Simulation summary

* Ge(110), with one H on each top Ge atom, etch step Br2(g) → Br (held as an anion, near the surface but with no covalent bond to it) + Br (on the site's own Ge and its neighbour Ge), with the surface's Ge-Ge (the named bond) parted (the first reaction of Br2 near the Ge-Ge chain bond of (*Ge)(*GeH)2GeBr), 1.36 nm² cell: HSE06-D3(BJ)//r2SCAN+rVV10 with a ωB97M-V cluster correction (remark: r2SCAN+rVV10 missed its lab check on barriers; a lower path may exist; another bond may react more easily) activation barrier relative to the adsorbed state 1.33 eV, transition state energy with respect to the separated reactants 1.03 eV, transition-state energy relative to the final state, ETS − EFS 0.44 eV, overall energy barrier (largest energy rise from any state to any later state) 1.33 eV
* monoclinic HfO2 (P21/c, #14), niobium–oxygen defect pair (Nb_Hf–O_i), charge -1, atom: O with 1 Nb at 2.00 Å, 2 Hf at 2.17 to 2.23 Å and 5 O at 2.28 to 2.57 Å, part of the defect: r2SCAN ΔSCF (remark: such values missed their lab check) O 1s core-level binding energy shift relative to the average over O sites in the perfect crystal -0.96 eV, initial-state O 1s binding-energy shift with respect to the O site average in the pristine crystal -0.55 eV, core-hole screening component of the O 1s XPS chemical shift with respect to the mean over oxygen sites in the defect-free crystal -0.41 eV
* non-crystalline In–Ga–Zn oxide with [In]:[Ga]:[Zn] = 5:1:6, O atom (bonded to 3 In and 1 Ga; 2.69 Å from the defect) at interstitial H (charge -1; as a hydroxyl; nearest metals Ga at 2.4 Å, In at 2.5 Å, Ga at 2.5 Å, Zn at 2.6 Å and Zn at 2.6 Å): LAK on r2SCAN geometries (remark: such values missed their lab check; a learned potential made the glass; it may ionize in a larger cell; metals trap two of the electrons, and in HSE06 such forms are almost never as stable as charge +1; includes a lasting rearrangement of the glass) ¹⁷O NMR quadrupolar coupling parameter C_Q 1.84 MHz
* bare (111)B face of GaAs reconstructed with 2×2 periodicity, reaction H2S(g) → SH* + H* (dissociative adsorption) at two atoms of one trimer (bare As and bare As), A = 1.66 nm² per surface cell: r2SCAN+rVV10 (remark: this method missed its lab check on barriers) activation barrier relative to the adsorbed state 1.70 eV, ETS relative to separated reactants 1.47 eV, overall activation energy, largest rise from any state to a later one 1.70 eV
* Al3Pd2 (P-3m1, #164), free-standing [0001] nanowire (d = 0.44 nm), 5 atoms per unit cell, composition Al3Pd2: PBEsol on rescaled r2SCAN geometries (remark: this method missed its lab check on elements' work functions) work function 4.17 eV
* BN (F-43m, #216), sulfur–hydrogen defect pair (S_N–H_i), charge +1, spin 1/2, about Cs symmetry, nucleus: S with 4 B at 1.72 to 1.80 Å, part of the defect, 1.72 Å from the atom with the most spin: DFT-HSE06 (remark: this charge is never the stable one; the isotropic part lacks core polarization) ³³S Fermi contact hyperfine coupling -14.9 MHz, anisotropic ³³S hyperfine parameter b (A∥ = a + 2b) -1.24 MHz
* Co substituting for Al at the Σ9 (221)[1-10] symmetric tilt grain boundary in CsCl-type NiAl, 1.35 solute atoms per nm²: PBEsol + Landauer transport (remark: the same calculation in r2SCAN missed its lab check on pure metals' clean boundaries; a lower structure may exist; what a magnetic solute adds depends strongly on the functional; may not be converged) RA of the spin-up channel alone 2.20 fΩ m², spin-resolved specific resistance (spin down) 2.41 fΩ m²
* HfSi2 (Cmcm, #63), freestanding 1.89 nm (110) film, 32 atomic layers, symmetric Si termination, as-cut d12 = 0.38 Å to the subsurface Si layer, T = 300 K, I ∥ [1-10]: RPBE on rescaled r2SCAN geometries (remark: not checked against measurements) ballistic conductance per unit width G/W 4.23 G₀/nm, specific ballistic conductance Gb/A 0.172 ×10¹⁵ S/m², ballistic conductance per unit area relative to bulk 0.686, relative conductivity σ/σ_bulk (constant-τ approximation, same τ for both) 0.415
* InP (F-43m, #216), substitutional Ga on the P site at the P-core 30° Shockley partial, Burgers vector 1/6⟨112⟩, line along ⟨110⟩, glide plane (111), core structure: glide set, with its core atoms paired along the line, one defect per 16.7 Å of line: dielectric-dependent r2SCAN hybrid on r2SCAN geometries (remark: the same calculation in r2SCAN missed its lab check in Si) segregation energy to the dislocation for charge state 0, sign chosen so that positive means attraction 1.34 eV
* SiH2I2 on Co/Si-terminated CoSi(100) in the presence of preadsorbed silicon (13.7 × 10¹⁴ atoms/cm²), in-plane cell area 1.17 nm²: rev-vdW-DF2 (remark: this method missed its lab check on clean surfaces) ΔE_ads (negative for stable adsorption) -0.62 eV
* α-Al2O3 (R-3c, #167), hafnium–hafnium defect pair (HfAl–HfAl), charge -1, spin 1/2, about Ci symmetry, nucleus: O with 3 Al at 1.83 to 2.11 Å and 1 Hf at 2.13 Å, 2.13 Å from the atom with the most spin, mean of 2 alike: r2SCAN on HSE06 geometries e²qQ/h for ¹⁷O 2.67 MHz, atomic spin population (Voronoi partitioning) 0.052 electrons
* amorphous In-Ga-Zn oxide (In:Ga:Zn = 1:3:2), O atom (bonded to 2 In, 1 Ga and 1 Zn; 3.40 Å from the defect) at an O vacancy (charge 0; the missing O was bonded to 1 In and 2 Zn; nearest metals Zn at 1.8 Å, In at 1.8 Å, Zn at 1.8 Å, In at 3.4 Å and In at 3.4 Å): DFT-r2SCAN (remark: such values missed their lab check; a learned potential made the glass) ¹⁷O NMR quadrupolar coupling parameter C_Q -2.36 MHz, ηQ 0.86
* dissociation step *CH3CH → *CH3 + *CH on the (100) facet of Ir: RPBE//rev-vdW-DF2 activation energy from the adsorbed reactant 1.26 eV
* (10-10) surface of β-Si3N4 bearing 4.5 NH2 and 4.5 NH per square nanometer, band of the symmetric N-H stretch of hydrogen-bonded NH2 bonded to Si (one mode per cell) at the reacting site after the step N-H* + SiMe3(NMe2) → N-SiMe3* + HNMe2, in-plane cell area of 1.3 nm²: r2SCAN+rVV10 (remark: such values missed their lab check in r2SCAN+rVV10; the product may have lower forms; rough for a hydrogen-bonded group) Morse-estimated fundamental ν01 3264 1/cm
* TaN (Fm-3m, #225), cleavage along the (111) plane, fracture surfaces ending in Ta and N layers respectively, originally 1.27 Å apart: DFT-r2SCAN (remark: not checked against measurements; in r2SCAN the structure is unstable, or nearly so, even before it's strained) ideal cleavage strength (rigid separation) 42.6 GPa, displacement jump at peak traction 0.6 Å
* reaction Si3H8* → SiH3SiH2* + SiH3* on Si-terminated C54-TiSi2(111) precovered with 15.4 F per nm², in-plane cell area 1.36 nm²: RPBE//rev-vdW-DF2 (remark: the surface itself rearranges; the layer rearranges into a lower form than its reference; an adsorbed state may be short-lived; it may split as it lands; the layer has a lower arrangement that the search missed; counts from the reactant's rearranged layer; the top may be too high, as its layer is in a higher form than the reactant's; may include a further rebuilding of the surface; only an estimate, as no saddle converged; the reactant is unbound in this method, so this means little) activation energy from the adsorbed reactant 3.90 eV